amorphous InGaZnO4 with a low mass density of 5.24 g cm⁻³, Zn atom (with a share of the trapped electrons; neighbours O at 1.89 and 1.95 Å; nearest metal Zn at 2.56 Å; 1.77 Å from the defect) at an O vacancy with one H 3.7 Å away (charge -1; as H on metal; the missing O was bonded to 1 In and 2 Zn; the metals nearest to the vacant site are In at 1.7 Å, Zn at 1.8 Å, Zn at 1.9 Å, Zn at 2.5 Å and Zn at 3.2 Å) by r2SCAN meta-GGA (remark: a learned potential made the glass; metals trap two of the electrons, and in HSE06 such forms are almost never as stable as charge +1) => change in atomic-sphere s occupancy Δns (same atom, with the defect minus without) 0.08
a-InGaZnO (In:Ga:Zn = 1:3:6), In atom (with a share of the trapped electrons; neighbours O at 2.15, 2.25, 2.27 and 2.55 Å; nearest metal Zn at 2.73 Å; 1.64 Å from the defect) at an O vacancy with one H 3.6 Å away (charge -1; as H on metal; the missing O was bonded to 4 Zn; the metals nearest to the vacant site are Zn at 1.6 Å, In at 1.6 Å, Zn at 1.9 Å, Zn at 3.3 Å and Zn at 3.5 Å) by r2SCAN meta-GGA (remark: a learned potential made the glass; metals trap two of the electrons, and in HSE06 such forms are almost never as stable as charge +1) => change in atomic-sphere s occupancy Δns (same atom, with the defect minus without) 0.20
amorphous Ga-Zn oxide (Ga:Zn = 5:1), Ga atom (with a share of the trapped electrons; neighbours O at 1.85, 1.98 and 1.98 Å; nearest metal Ga at 2.53 Å; 1.54 Å from the defect) at an O vacancy with one H 2.0 Å away (charge -1; as H on metal; the missing O was bonded to 3 Ga; the metals nearest to the vacant site are Ga at 1.2 Å, Ga at 1.5 Å, Ga at 2.9 Å, Ga at 3.3 Å and Ga at 3.5 Å) by r2SCAN meta-GGA (remark: a learned potential made the glass; metals trap two of the electrons; includes a lasting rearrangement of the glass) => change in atomic-sphere s occupancy Δns (same atom, with the defect minus without) 0.09
amorphous InGaO_x (In/Ga = 3/1), In atom (with a share of the trapped electrons; neighbours O at 2.07, 2.22, 2.23 and 2.34 Å; H at 1.70 Å; nearest metal Ga at 2.88 Å; 1.7 Å from the defect) at an O vacancy with one H 2.3 Å away (charge -1; as H on metal; the missing O was bonded to 4 In; the metals nearest to the vacant site are Ga at 1.6 Å, In at 2.2 Å, In at 2.3 Å, In at 2.6 Å and In at 3.7 Å) by r2SCAN meta-GGA (remark: a learned potential made the glass; it may ionize in a larger cell; metals trap two of the electrons, and in HSE06 such forms are almost never as stable as charge +1) => change in atomic-sphere s occupancy Δns (same atom, with the defect minus without) 0.08
a-InGaZnO (In:Ga:Zn = 4:1:1), In atom (with a share of the trapped electrons; neighbours O at 2.09, 2.13 and 2.16 Å; nearest metal In at 2.85 Å; 2.69 Å from the defect) at interstitial H (charge -1; as a hydroxyl; nearest metals Ga at 2.4 Å, In at 2.7 Å, In at 2.7 Å, In at 2.9 Å and In at 3.1 Å) by r2SCAN meta-GGA (remark: a learned potential made the glass; metals trap two of the electrons, and in HSE06 such forms are almost never as stable as charge +1; includes a lasting rearrangement of the glass) => change in atomic-sphere s occupancy Δns (same atom, with the defect minus without) 0.18
amorphous GaZnO_x (Ga/Zn = 2/1), Zn atom (with a share of the trapped electrons; neighbours O at 1.99, 2.06 and 2.12 Å; nearest metal Zn at 2.38 Å; 4.31 Å from the defect) at interstitial H (charge -1; as a hydroxyl; nearest metals Ga at 2.4 Å, Zn at 2.6 Å, Zn at 2.7 Å, Zn at 3.1 Å and Ga at 3.2 Å) by r2SCAN meta-GGA (remark: a learned potential made the glass; metals trap two of the electrons) => change in atomic-sphere s occupancy Δns (same atom, with the defect minus without) 0.09
amorphous In-Ga-Zn oxide (In:Ga:Zn = 1:1:2), Zn atom (with a share of the trapped electrons; neighbours O at 1.99, 2.02 and 2.13 Å; nearest metal Zn at 2.50 Å; 1.62 Å from the defect) at an O vacancy (charge 0; the missing O was bonded to 1 In and 2 Zn; nearest metals Zn at 1.6 Å, Zn at 1.6 Å, In at 2.1 Å, Zn at 2.8 Å and In at 3.0 Å) by r2SCAN meta-GGA (remark: a learned potential made the glass) => change in atomic-sphere s occupancy Δns (same atom, with the defect minus without) 0.06
a-InGaZnO (In:Ga:Zn = 1:3:2), In atom (with a share of the trapped electrons; neighbours O at 2.07, 2.13 and 2.18 Å; nearest metal Zn at 2.80 Å; 1.58 Å from the defect) at an O vacancy (charge 0; the missing O was bonded to 1 In, 2 Ga and 1 Zn; nearest metals In at 1.6 Å, Ga at 2.0 Å, Zn at 2.1 Å, Ga at 2.2 Å and Zn at 3.6 Å) by r2SCAN meta-GGA (remark: a learned potential made the glass) => change in atomic-sphere s occupancy Δns (same atom, with the defect minus without) 0.15
amorphous GaZnO_x (Ga/Zn = 1/1), Ga atom (with a share of the trapped electrons; neighbours O at 1.85, 1.85 and 1.94 Å; nearest metal Ga at 2.46 Å; 1.43 Å from the defect) at an O vacancy with one H 2.2 Å away (charge -1; as H on metal; the missing O was bonded to 2 Ga and 2 Zn; the metals nearest to the vacant site are Ga at 1.4 Å, Ga at 1.6 Å, Zn at 2.1 Å, Zn at 2.6 Å and Zn at 2.7 Å) by r2SCAN meta-GGA (remark: a learned potential made the glass; metals trap two of the electrons) => change in atomic-sphere s occupancy Δns (same atom, with the defect minus without) 0.07
a-InGaZnO (In:Ga:Zn = 3:2:1), Ga atom (with a share of the trapped electrons; neighbours O at 1.86, 1.89 and 1.95 Å; nearest metal Zn at 2.71 Å; 1.67 Å from the defect) at an O vacancy (charge 0; the missing O was bonded to 2 In, 1 Ga and 1 Zn; nearest metals Zn at 1.5 Å, Ga at 1.7 Å, In at 2.2 Å, In at 2.7 Å and In at 3.2 Å) by r2SCAN meta-GGA (remark: a learned potential made the glass) => change in atomic-sphere s occupancy Δns (same atom, with the defect minus without) 0.07